Simulation summary

Task: estimate the HSE06 result for tetragonal O6 Sc1 Sn2 Ta1 [P4/mmm, #123].
Answer: computed direct gap Eg,dir 2.502 eV